| crystal | symmetry | case | functional | remark | result |
|---|---|---|---|---|---|
| Fr2AsOF5 | I4mm, no. 107 | - | PET-MAD-S 1.6 (machine-learned potential) | - | shear modulus (Hill average) 7.18 GPa; Young's modulus (Hill average) 19.50 GPa; elastic constant C11 45.88 GPa; elastic constant C12 9.97 GPa; elastic constant C13 15.53 GPa; elastic constant C33 32.38 GPa |
| Y3GeC (100) | Cmcm, no. 63 | 5.5 Å film | DFT-LDA | doubtful: the cells may differ in a second way, such as a distortion that only some of them made, so their differences needn't come from the stated change | work function 2.02 eV |
| GaPdSc | P-6m2, no. 187 | neutral vacant Pd site, 36-atom cell | r2SCAN meta-GGA | - | density of states within about 0.4 eV of the Fermi level 0.561 states/eV per atom |
| Ga3In5Te4Se4 | P3m1, no. 156 | - | r²SCAN+D3(BJ) | - | lattice constant a 4.071 Å; lattice constant c 34.20 Å |
| Y2Sb | - | thin (001)-oriented layer, about 8 Å thick, with Lu for the outermost Y | HSE12s | - | work function 2.63 eV |
| Sn2Mg2PAs3 | C2, no. 5 | - | DFT (PBEsol) | - | calculated widest gap near the Fermi level 0.647 eV; calculated gap between filled and empty levels 0.647 eV |
| SnAl2CdO6 | R3, no. 146 | neutral vacant Cd site, 40-atom cell | r2SCAN meta-GGA | - | mean outward shift of the defect site's first shell of neighbours 0.067 Å; largest shift of a host atom 0.154 Å |
| dipalladium silicide | P31m, no. 157 | substitutional Na impurity at the Si site (site 2 of 2), 1 in 9 | r2SCAN meta-GGA | - | density of states within about 0.4 eV of the Fermi level 0.283 states/eV per atom |